Simulation summary

DFT-PBEsol predicts that Al8P3NAs4 (R3m) has a bulk modulus B0 of 83 GPa.